Simulation summary

Task: estimate the AFQMC result for SrCaO4 in C2.
Answer: cohesion energy 4.533 eV/atom

Q: What does optB88-vdW give for Hg2Zn3S2Te3 in R3m?
A: The formation enthalpy is -0.43 eV/atom.

Q: What does HSE give for Na3Sr3Zn3BiAs2 in Imm2?
A: The calculated electronic band gap is 0.48 eV.

Task: estimate the r²SCAN result for WCu4 in R-3m.
Answer: wavenumber of the lowest-lying optical phonon at the Brillouin zone centre (negative if imaginary) 62.13 1/cm

Q: What does GGA-PBEsol give for Sr4GeSe5 in I4 (remark: doubtful)?
A: The conduction-band effective mass is 0.42 m₀.

Q: What does optB88-vdW give for SrAuP in P-6m2?
A: The volume is 23.8 Å^3/atom.

Task: estimate the GGA-PBEsol result for Y5Sc3O4 in C2.
Answer: longitudinal wave speed c_L in a polycrystal 5.879 km s⁻¹, transverse acoustic velocity v_T in polycrystalline form 3.346 km s⁻¹ and Debye temperature from elastic constants 423.6 K

Q: What does r²SCAN give for In2Ga2AsSb3 in Pmm2?
A: The wavenumber of the lowest-lying optical phonon at the Brillouin zone centre (negative if imaginary) is 41.31 1/cm.

Task: estimate the AK13 result for LiCd2AlS4 in I-42m.
Answer: hole effective mass (harmonic mean over directions) 0.837 m₀

Task: estimate the DFT-LDA result for HfMoB2 in Amm2 (keeping the TaMoB2 lattice).
Answer: average DOS within approximately ±0.2 eV of the Fermi level 0.157 states/eV per atom and mean Fermi velocity ⟨v_F⟩ 4.436 10⁵ m/s

Task: estimate the TPSS result for Ta3Ir in Pm-3n (on the lattice of Mo3Ir).
Answer: average DOS within approximately ±0.2 eV of the Fermi level 0.471 states/eV per atom

Q: What does r²SCAN give for InAl3PAs3 in Pmm2 (-3% uniaxial strain along [010], other dimensions held)?
A: The mean nearest-neighbour distance is 2.429 Å, the shortest As–neighbor distance in the first coordination shell is 2.419 Å and the longest center-to-vertex distance in the As coordination polyhedron is 2.585 Å.